amorphous Ga-Zn mixed oxide with a molar Ga-to-Zn ratio of 1:1, O atom (bonded to 1 Ga and 3 Zn; 3.55 Å from the defect) at an O vacancy (charge 0; the missing O was bonded to 1 Ga and 3 Zn; nearest metals Zn at 1.5 Å, Ga at 1.7 Å, Zn at 1.8 Å, Zn at 2.5 Å and Ga at 3.3 Å) by r2SCAN (remark: such values missed their lab check; a learned potential made the glass; the sign means little, as η is near 1) -> ¹⁷O C_Q -1.82 MHz, asymmetry η<sub>Q</sub> of the quadrupole coupling tensor 0.93
amorphous In-Ga mixed oxide with a molar In-to-Ga ratio of 2:1, O atom (bonded to 3 In and 1 Ga; 3.43 Å from the defect) at interstitial H (charge +1; as a hydroxyl; nearest metals Ga at 2.5 Å, Ga at 2.6 Å, Ga at 2.6 Å, In at 2.8 Å and In at 2.9 Å) by r2SCAN (remark: such values missed their lab check; a learned potential made the glass) -> ¹⁷O C_Q 1.28 MHz, asymmetry η<sub>Q</sub> of the quadrupole coupling tensor 0.79
amorphous InGaZnO<sub>4</sub> with a low mass density of 4.75 g cm⁻³, O atom (bonded to 3 In at 2.01 to 2.13 Å), defect-free, melt-quenched sample 6 by LAK on r²SCAN geometries (remark: such values missed their lab check; a learned potential made the glass) -> ¹⁷O C_Q 4.02 MHz
amorphous In-Ga oxide (In:Ga = 1:1), O atom (bonded to 3 In and 1 Ga at 1.88 to 2.47 Å), defect-free, quenched sample 3 by LAK on r²SCAN geometries (remark: such values missed their lab check; a learned potential made the glass) -> ¹⁷O C_Q 3.76 MHz